Computed values

We ran HSE06 on a pair made of Ga incorporated on the Al sublattice and N incorporated on the O sublattice in theta-Al2O3 (most stable geometry for each charge state) (remark: not checked against measurements) and found that its Ω_rel at q = 0 is 4.9 Å3. We ran ωB97M-V//ωB97X-D3(BJ) on the gas-phase dissociation MgCp(SiH3)⁻ → Mg(SiH3)⁻ + Cp (remark: not checked against measurements) and found that its ΔE of dissociation at 0 K is 2.48 eV. We ran HISS on a pair made of B incorporated on the Al sublattice and the N vacancy in 2H-AlN (total magnetic moment 1 μB for q = -2 and 0 μB for q = -3, metastable configuration at q = -2) (remark: it has rearranged away from the named sites; one charge is never the lowest (negative U); the same atoms are lower as another defect; such values missed their lab check) and found that its emission FWHM at 0 K for hole capture in charge state -3 is 0.54 eV. We ran r2SCAN on the 12 O atoms (those within 4 Å of the defect) at an O vacancy (charge 0; the missing O was bonded to 2 In and 2 Ga; nearest metals Ga at 1.7 Å, In at 2.3 Å, Ga at 2.4 Å, In at 2.5 Å and Ga at 3.5 Å) in amorphous In-Ga oxide (In:Ga = 3:1) (remark: not checked against measurements; a learned potential made the glass; the structure isn't a minimum in HSE06; it may ionize in a larger cell) and found that its average defect-induced change in the initial-state O 1s binding energy of the same atoms is 0.19 eV. When the reaction Ru(acac)2(CO)2* → Ru(acac)(CO)2* + acac* on Al-terminated RuAl(100) precovered with 2.5 CH3 per nm² (1.61 nm² cell, acac: acetylacetonate) is calculated with optB88-vdW//rev-vdW-DF2 (remark: the same calculation in rev-vdW-DF2 missed its lab check on clean surfaces' barriers), the E_a from the adsorbed reactant is 0.97 eV. We ran r2SCAN on Y incorporated on the Si sublattice in TiSi2 [Cmcm, No. 63] (most favorable crystallographically distinct site, rich conditions limited only by the pure elements or spontaneous vacancies, no other intermetallics or compounds included) (remark: not checked against measurements) and found that its Y impurity formation energy in the Ti-rich limit, referenced to bulk Y is 1.51 eV and its Y impurity formation energy in the Si-rich limit, referenced to bulk Y is 2.22 eV. When the band of the bend of OH bonded to Al (mixed with the motion of the slab's own bonds; the lower in wavenumber of 2 such; one mode per cell) at the reacting site before the step Al-O-H* + Hf(NMe2)4 → Al-O-Hf(NMe2)3* + HNMe2 (earlier: AlMe3 monomer binds at O-H and loses Me as CH4, then H2O replaces the grafted group's Me with OH, releasing CH4 (twice)) on (101) surface of α-cristobalite SiO2 with 4.9 Q³ silanols/nm² (supercell cross-section 1.6 nm²) is calculated with PBEsol (remark: not checked against measurements; less sure, as it couples to atoms that were held; rough, from few k-points), the total in-plane IR intensity per cell (both components added) is 240 km/mol. We ran RPBE//rev-vdW-DF2 on cyclic CCCHCH(O)CHCH adsorbed on the Ir(100) surface (remark: the same calculation in rev-vdW-DF2 missed its lab check) and found that its formation energy E_f with respect to gaseous H2O, CH4 and H2 is 8.44 eV. We ran r2SCAN on diffusion of interstitial Cd in NbC [Fm-3m, No. 225] (remark: not checked against measurements) and found that its 3D migration barrier is 3.21 eV, its transition-state solution energy of Cd, highest saddle, vs. elemental bulk Cd is 13.46 eV, its ΔE (true interstitial − most stable form, on a host atom's site) is 1.47 eV and its diffusion barrier between interstitial sites, excluding paths that rest on a host atom's site is 1.74 eV. We ran RPBE at r2SCAN's lattice on F on C's site next to Ge on Si's site in 4H-SiC [P63mc] (4H polytype, charge -1, C1 symmetry, atom: the defect's F, with 1 Si as neighbours) and found that its Einstein frequency along the stiffest axis (all other atoms fixed) is 539 cm⁻¹. When Ca incorporated on the Ga sublattice in α-Ga2O3 [R-3c, No. 167] is calculated with DD-RSH-CAM (remark: a further charge may be stable; this method missed its lab check), the minimum stable charge state is -1 e. We ran optB88-vdW//rev-vdW-DF2 on Hf(NH3)Cl* → HfCl* + NH3* on Hf/N-terminated HfN(100) (remark: this method puts whole depositions too far uphill) and found that its reaction energy with each species adsorbed separately is 0.05 eV. We ran HSE06 on r2SCAN geometries on an O atom (bonded to 3 Ga; 3.88 Å from the defect) at an O vacancy holding one H (charge +1; as H on metal; the missing O was bonded to 3 Ga; nearest metals Ga at 1.7 Å, Ga at 2.7 Å, Ga at 2.8 Å, Ga at 3.1 Å and Ga at 3.4 Å) in amorphous ternary oxide containing gallium and zinc in a mole ratio of 5 to 1 (remark: such values missed their lab check; a learned potential made the glass) and found that its NQCC C_Q for ¹⁷O is 2.76 MHz. We ran rev-vdW-DF2 on the reaction SiH3CH3* → CH3* + SiH3* on Si-terminated CoSi2(111) precovered with 0.7 iPr-dad per nm² (1.49 nm² cell, iPr-dad: 1,4-diisopropyl-1,4-diazabutadiene) (remark: this method missed its lab check on clean surfaces' barriers; the clean surface's cell may differ in width) and found that its E_TS(covered) − E_TS(clean), both relative to the gas phase is 0.12 eV. When an F atom (bonded to Si of the surface; one of 3 alike) of reacted ClF3 (split into Cl (on N) and 3 × F (on Si)) on bare β-Si3N4(0001) (coverage 0.67 per nm²) is calculated with r2SCAN on r2SCAN+rVV10 geometries (remark: the surface is metastable, as it has a lower form; other products may be lower), the net Bader charge of the fluorine atom in the ground state is -0.84 e, the Bader charge of F with the core hole (hole charge included) is -0.02 e, the Bader electron gain ΔN of the adsorbate in response to core ionization (overestimates the transferred charge) is 0.17 and the initial-state ΔBE(F 1s) range across like atoms (max − min) is 0.25 eV. When an O atom (neighbours Ga at 1.99 Å (which has 5 O), Ga at 2.01 Å (6 O), In at 2.17 Å (5 O), In at 2.49 Å (6 O); 2.28 Å from the defect) at an O vacancy with one H 2.3 Å away (charge 0; as H on metal; the missing O was bonded to 2 In and 1 Ga; the metals nearest to the vacant site are Ga at 1.6 Å, In at 1.9 Å, In at 3.3 Å, In at 3.4 Å and Ga at 3.6 Å) in amorphous phase of In-Ga-Zn-O with 2:3:1 cation stoichiometry is calculated with HSE06 on r2SCAN geometries (remark: a learned potential made the glass; this form is never the stable one in HSE06), the s-projected atomic spin population (PAW sphere) is 0.006 electrons and the p-orbital spin population in the atom's PAW sphere is 0.074 electrons. We ran r2SCAN+rVV10 on Sc incorporated on the Mo sublattice in 2H-MoTe2 [P63/mmc, No. 194] (remark: the spin is unsure) and found that its number of unpaired electrons in the -1 charge state is 2, its number of unpaired electrons in the -2 charge state is 1, its number of unpaired electrons in the -3 charge state is 0.0, its Sc local moment for q = -1 (PAW sphere) is 0.08 Bohr magnetons and its Sc local moment for q = -2 (PAW sphere) is 0.04 Bohr magnetons. When an O vacancy (charge 0; 5.4 Å into the amorphous SiO2 from the interface; nearest its centre are Si at 1.4 Å, Si at 1.4 Å and O at 2.1 Å) in a stack of SiO2 on 4H-SiC(1-100) is calculated with PBEsol on HSE06 geometries (remark: atoms' shifts narrowly missed their lab check; one small model of the interface), the O 1s ΔBE due to the defect (initial state, single atom, r = 2.7 Å from the defect centre) is -0.08 eV, the O 1s ΔBE due to the defect (initial state, single atom, r = 2.9 Å from the defect centre) is 0.09 eV, the Si 2p ΔBE due to the defect (initial state, single atom, r = 3.0 Å from the defect centre) is 0.05 eV, the Si 2p ΔBE due to the defect (initial state, single atom, r = 3.1 Å from the defect centre) is 0.00 eV, the O 1s ΔBE due to the defect (initial state, single atom, r = 3.1 Å from the defect centre) is 0.08 eV and the O 1s ΔBE due to the defect (initial state, single atom, r = 3.4 Å from the defect centre) is 0.03 eV. When an O atom (bonded to 1 In, 1 Ga and 1 Zn; 3.44 Å from the defect) at an O vacancy holding one H (charge -1; as H on metal; the missing O was bonded to 2 In, 1 Ga and 1 Zn; nearest metals Ga at 2.1 Å, In at 2.1 Å, Zn at 2.5 Å, In at 2.5 Å and In at 3.6 Å) in amorphous In-Ga-Zn oxide (In:Ga:Zn = 3:2:1) is calculated with r2SCAN (remark: not checked against measurements; a learned potential made the glass; metals trap two of the electrons, and in HSE06 such forms are almost never as stable as charge +1; includes a lasting rearrangement of the glass; without the cell's charged background, about 0.2 eV higher per unit of positive charge; with the core hole its sign may differ), the initial-state chemical shift of the O 1s binding energy from its mean in the defect-free film is -0.21 eV and the initial-state contribution to the O 1s binding energy shift, referenced to the same atom with no defect present is -0.09 eV. We ran TASK on S-decorated O vacancy near the interface of amorphous SiO2 on amorphous InGaZnO4 (interface model 2) (distance from interface 2 into the amorphous InGaZnO4: 1.3 Å) (remark: one site in one model; the glass itself may hold the carrier; the passivant doesn't stay bonded at the defect; includes a wider rearrangement of the stack; an unsure charge correction; its depth differs with its charge; the same calculation in HSE06 missed its lab check) and found that its +6/+4 trap level above the valence band edge of amorphous InGaZnO4 is 0.95 eV. When Ti diffusion along the coincidence interface of Ru(0001) with O-terminated α-quartz SiO2(0001) (surface cell ratio 13:4, misorientation 13.9°, ε1 = -0.9% and ε2 = -0.9% in SiO2) is calculated with r2SCAN (remark: this method missed its lab check; an idealized interface; may depend on the cell's width; metastable, as the host can rebuild around the defect), the ΔE_seg (reference: most stable solute site in bulk Ru, negative = segregation favored) is -3.42 eV. When wurtzite ZnO with 8.33% Be on the cation sublattice ((0001)-oriented film at 0% epitaxial strain, biaxial, one Zn44Be4O48 special quasirandom structure, uniform switching through the hexagonal layered (h-BN-type) phase) is calculated with PBEsol (remark: not checked against measurements), the polarization reversal barrier is 240.3 meV per formula unit, the E_reversed − E_initial (dopants fixed in place) is 0.0 meV per formula unit and the c-axis spontaneous polarization, half the polarization change on switching is 88.1 μC cm⁻². We ran r2SCAN ΔSCF on r2SCAN+rVV10 geometries on an O atom (bonded to C, and to Ru of the surface; one of 4 alike) of intact adsorbed dicobalt hexacarbonyl tert-butylacetylene on bare Ru(0001) (coverage 0.63 per nm²) (remark: not checked against measurements; partly dissociated, with a bond stretched by over 18%) and found that its ΔE_B(O 1s) + Φ(adsorbate-free surface), relative to gaseous Co2(CO)6(HC≡CtBu), O bonded to C is -3.74 eV, its initial-state part of the O 1s shift (relative to O bonded to C in gaseous CCTBA, after adding the adsorbate-free surface's work function) is -0.72 eV and its final-state (screening) part of the O 1s shift (relative to O bonded to C in gaseous CCTBA, after adding the adsorbate-free surface's work function) is -3.02 eV. We ran HSE06 on Rh incorporated on the Al sublattice in normal spinel MgAl2O4 (remark: this charge state isn't settled) and found that its nearest-neighbour distance d_NN of Rh (neighbour: O), charge +2 is 1.93 angstrom, its magnitude of the Rh displacement from its lattice site for defect charge +2 is 0.00 angstrom, its nearest-neighbour distance d_NN of Rh (neighbour: O), charge +1 is 1.97 angstrom, its magnitude of the Rh displacement from its lattice site for defect charge +1 is 0.01 angstrom, its nearest-neighbour distance d_NN of Rh (neighbour: O), charge 0 is 2.02 angstrom and its magnitude of the Rh displacement from its lattice site for defect charge 0 is 0.00 angstrom.